1. reaction Ir(CH2CHCHCH2)(Cp)* → Ir(CH2CHCCH2)(Cp)* + H* on Ir(111) precovered with 7.4 O per nm², periodic surface cell of 1.61 square nanometres: harmonic transition-state theory on r2SCAN+rVV10//rev-vdW-DF2 (remark: the same calculation in rev-vdW-DF2 missed its lab check on clean surfaces' barriers; may be too fast, as any rise to the separated fragments isn't counted) log10 of the rate constant of the forward reaction in s⁻¹ at 200 °C 8.4, log10 of the rate constant of the forward reaction in s⁻¹ at 300 °C 9.4, log10 of the rate constant of the forward reaction in s⁻¹ at 400 °C 10.0
2. the reaction H2* → 2 H* on Al-terminated Al3Ta(110) precovered with 6.5 I per nm², 1.4 nm² cell: optB88-vdW//rev-vdW-DF2 (remark: the same calculation in rev-vdW-DF2 missed its lab check on clean surfaces' barriers; the layer has a lower arrangement that the search missed; the layer rearranges into a higher form than its reference, and a lower one may exist; the saddle is mainly another motion than the bond's breaking; it binds differently on the clean surface) ΔETS relative to the clean surface (gas-phase reference for both) -0.20 eV
3. aqueous-phase scission of the silicon–oxygen bond in SiF3-OSiH3 (a molecular model for SiO2) by NH3, microsolvated by 3 extra waters, 1 mol/L etchant, associative route, not the most favorable path found: PBE0-D3(BJ)/SMD//B3LYP-D4 (remark: this method missed its lab check; rough, as a constrained structure stands in for a saddle) overall free-energy barrier ΔG‡ (25 °C, largest climb from the reactants or any earlier minimum) 45.4 kJ mol⁻¹
4. ordered Hf0.5Zr0.5O2 in Pc, gallium–gallium complex (Ga_Hf–Ga_Hf), polar orthorhombic phase, Hf and Zr in alternate (001) planes, charge -2, atom: O with 1 Ga at 1.92 Å and 2 Zr at 2.02 to 2.16 Å, 1.9 Å from the defect: PBEsol ΔSCF on r2SCAN geometries (remark: such values missed their lab check) O 1s BE shift referenced to the same crystallographic site in the pristine host -0.97 eV, O 1s XPS chemical shift vs. the mean of all oxygen sites in the defect-free crystal -0.74 eV